Crystal & Space group & Case & Method & Result \\
\hline
GdNiP & P63/mmc & (10-10) surface, ending in half a plane of Gd over NiP & DFT-r2SCAN & change in distance of the outermost Gd atoms from the slab midplane on relaxation -0.27 Å \\
P1 Ru2 & Pnma & (210) facet, RuP termination above Ru & DFT-r2SCAN & change in distance of the outermost Ru atoms from the slab midplane on relaxation -0.32 Å; change in distance of the outermost P atoms from the slab midplane on relaxation -0.10 Å \\
Au2 Ga2 Mg1 Sr1 & P-3m1 & (10-10) facet, a half layer of SrMg termination above AuGa & DFT-r2SCAN & change in distance of the outermost Sr atoms from the slab midplane on relaxation -0.32 Å; change in distance of the outermost Mg atoms from the slab midplane on relaxation -0.18 Å \\
rock-salt PbTe & Fm-3m & (100) facet, PbTe termination above PbTe & r2SCAN+rVV10 & change in distance of the outermost Pb atoms from the slab midplane on relaxation -0.20 Å; change in distance of the outermost Te atoms from the slab midplane on relaxation -0.01 Å \\
BaCaAg2Sb2 & P-3m1 & (0001) surface, ending in half a plane of Ca over Ag & r2SCAN+rVV10 & change in distance of the outermost Ca atoms from the slab midplane on relaxation -0.43 Å \\
La2 O9 Si3 & P6_3/m & (0001) facet, La termination above 3 O & DFT-r2SCAN & change in distance of the outermost La atoms from the slab midplane on relaxation -0.46 Å \\
BaPt(PO4)2 & C2/m & (11-2) surface, ending in O over O and O & DFT-r2SCAN & change in distance of the outermost O atoms from the slab midplane on relaxation -0.14 Å \\
Sn1 Te1 & Pnma & (001) facet, Sn termination above Te & r2SCAN+rVV10 & change in distance of the outermost Sn atoms from the slab midplane on relaxation -0.44 Å \\